Simulation summary

r²SCAN predicts that an O atom (bonded to 1 In, 1 Ga and 1 Zn; 3.33 Å from the defect) at an O vacancy holding one H (charge -1; as H on metal; the missing O was bonded to 1 Ga and 2 Zn; nearest metals Zn at 1.6 Å, Ga at 1.7 Å, Zn at 2.1 Å, Zn at 3.2 Å and Ga at 3.3 Å) in a-In–Ga–Zn–O with cation ratio In:Ga:Zn = 1:1:2 (remark: such values missed their lab check; a learned potential made the glass; it may ionize in a larger cell; metals trap two of the electrons, and in HSE06 such forms are almost never as stable as charge +1; the sign means little, as η is near 1) has a ¹⁷O quadrupole coupling C_Q (eQV_zz/h) of -4.89 MHz and a η (EFG) of 0.92.